Computed values

YSc2In3N6 (Cm), neutral N-site vacancy (V_N) (next to 3 In, 2 Sc and 1 Y), 24-atom simulation cell, with respect to the elemental phases
functional: PBEsol
remark: doubtful
formation energy: 2.42 eV

Pd5Sn (Cmmm), neutral Pd-site vacancy (V_Pd) (site 3 of 3), 36-site supercell, μ_Pd at the Pd-rich limit
functional: rev-vdW-DF2
remark: doubtful: it includes the strain energy of another functional's geometry
formation energy: 1.08 eV

Cd2Hg2SeTe3 (Amm2), neutral Se on the Hg site (Se_Hg), 32-atom simulation cell, with respect to the elemental phases
functional: TPSS
remark: doubtful: it includes the strain energy of another functional's geometry
formation energy: 1.27 eV

Ga2SeS (R-3m), neutral Ga-on-S antisite, 32-atom cell, from the pure elements
functional: rVV10
formation energy: 2.96 eV

In2Ga2S3Te (Pm), neutral Te-on-In antisite (6-fold site), 32-atom cell, from the pure elements
functional: HSE06
remark: doubtful: it includes the strain energy of another functional's geometry
formation energy: 2.34 eV

Fe4PdNi7 (P-1), neutral Pd on the Fe site (Pd_Fe) (next to 3 Fe, 8 Ni and 1 Pd), 24-atom simulation cell, with respect to the elemental phases
functional: OFR2
remark: doubtful: it includes the strain energy of another functional's geometry
formation energy: -0.04 eV

MoVS4, neutral S vacancy (next to 1 Mo and 2 V) in a sheet, 36-atom cell, from the pure elements
functional: PBEsol
formation energy: 1.98 eV

La4Rh3 (I-43d), neutral Rh self-interstitial (Rh_i), 28-site supercell, μ_Rh at the Rh-rich limit
functional: PBEsol
formation energy: 0.30 eV

ZrTaV2Ge2 (P4mm), neutral Zr self-interstitial (Zr_i), 24-atom simulation cell, with respect to the elemental phases
functional: PET-OMAD-S (machine-learned potential)
formation energy: 7.37 eV

Cs2NaWF6 (Fm-3m), neutral Na self-interstitial (Na_i), 30-atom simulation cell, with respect to the elemental phases
functional: rev-vdW-DF2
remark: doubtful: it includes the strain energy of another functional's geometry
formation energy: 2.16 eV

Zn3SSe2 (P3m1), neutral S-site vacancy (V_S) (site 1 of 2), 36-atom simulation cell, with respect to the elemental phases
functional: r2SCAN+D4
formation energy: 4.27 eV

Ti2IrRh9 (P4/mmm), neutral Rh-on-Ir antisite, 48-atom cell, from the pure elements
functional: optB88-vdW
remark: doubtful: it includes the strain energy of another functional's geometry
formation energy: -0.01 eV

AgS2 (Pa-3), neutral S vacancy, 24-atom cell, S-rich
functional: r2SCAN
formation energy: 1.24 eV

anatase (titanium dioxide), neutral Ti-site vacancy (V_Ti), 30-site supercell, μ_O at the O-rich limit
functional: MACE-MPA-0 (machine-learned potential)
formation energy: 4.50 eV

La3Zn2Sn2 (Immm), neutral Sn self-interstitial (Sn_i), 35-atom simulation cell, with respect to the elemental phases
functional: PBEsol
remark: doubtful: a label or description may not fit the structure that was computed
formation energy: -0.28 eV

Ru2Ni3CuAl6 (P4mm), neutral Cu on the Ru site (Cu_Ru) (site 2 of 2), 48-atom simulation cell, with respect to the elemental phases
functional: TM
remark: doubtful: it includes the strain energy of another functional's geometry
formation energy: 0.47 eV

Ca3ZnO4 (Cmmm), neutral Zn vacancy, 32-atom cell, from the pure elements
functional: HSE06
remark: doubtful: it includes the strain energy of another functional's geometry
formation energy: 5.94 eV

WMo3S3Te5 (Pm), neutral S-site vacancy (V_S) (site 2 of 3), 24-atom simulation cell, with respect to the elemental phases
functional: r2SCAN+rVV10
formation energy: 3.64 eV

LaMnFeSi2 (I-4m2), neutral Fe-site vacancy (V_Fe), 25-atom simulation cell, with respect to the elemental phases
functional: HSE06
remark: doubtful: it includes the strain energy of another functional's geometry
formation energy: 0.69 eV

SrPt6Ga4 (P-6m2), neutral C interstitial, 33-atom cell, from the pure elements
functional: PBEsol
formation energy: 3.29 eV

SnHfNb2S8 (P2/m), neutral S-site vacancy (V_S) (next to 1 Nb and 2 Sn), 24-atom simulation cell, with respect to the elemental phases
functional: r2SCAN+D3(BJ)
formation energy: 1.47 eV

RuBr3 (P63/mcm), neutral Br vacancy, 24-atom cell, Ru-rich
functional: PET-MAD-S 1.6 (machine-learned potential)
remark: doubtful: it includes the strain energy of another functional's geometry
formation energy: 1.57 eV

Mg3Zn4O7 (Imm2), neutral O-site vacancy (V_O) (site 3 of 4), 28-atom simulation cell, with respect to the elemental phases
functional: PBEsol+D3(BJ)
remark: doubtful: it includes the strain energy of another functional's geometry
formation energy: 4.69 eV

stishovite (SiO2) (P42/mnm), neutral Si vacancy, 24-atom cell, O-rich
functional: r2SCAN+D3(BJ)
remark: doubtful: it includes the strain energy of another functional's geometry
formation energy: 6.30 eV